According to r2SCAN+rVV10, the band of the Hf-O stretch of OH bonded to Hf (mixed with the motion of the slab's own bonds; the highest in wavenumber of 3 such; one mode per cell) at the reacting site before the step Hf-O-H* + SiH(NMe2)3 → Hf-O-SiH(NMe2)2* + HNMe2 (earlier: HfCl4 binds at O-H and loses Cl as HCl, then H2O replaces the grafted group's Cl with OH, releasing HCl (three times)) on (101)-oriented alpha-cristobalite SiO2 with 4.9 Q3 Si-OH surface sites per nm² (1.6 nm² cell) (remark: not checked against measurements; less sure, as it couples to atoms that were held) has a per-cell infrared absorption intensity for light polarized normal to the surface of 98 km/mol.